formula & symmetry & theory & remark & incompressibility [GPa] \\
\hline
intermetallic FeNi$_{6}$ & Immm, orthorhombic & SevenNet-0 (machine-learned potential) & - & 184 \\
MnSn$_{4}$Te$_{5}$ (manganese tin telluride) & I4, tetragonal & DFT (PBEsol) & not the ground state & 45 \\
SrPd$_{4}$Si$_{4}$ (strontium palladium silicide) & I4/m, tetragonal & PET-OMat-S (machine-learned potential) & - & 104 \\
intermetallic TaPd$_{3}$ & P2$_{1}$/m, monoclinic & DFT (PBEsol) & - & 238 \\
Al$_{4}$Se$_{3}$STe$_{2}$ & Cm, monoclinic & DFT (r2SCAN) & - & 28 \\
intermetallic FeNi$_{5}$Pt & Imm2, orthorhombic & SevenNet-0 (machine-learned potential) & - & 235 \\
PdIr$_{2}$Si$_{2}$ (palladium iridium silicide) & C2/m, monoclinic & SevenNet-l3i5 (machine-learned potential) & - & 147 \\
CuIn2AsTe2 & I-4m2 & PET-OMat-S (machine-learned potential) & - & 45 \\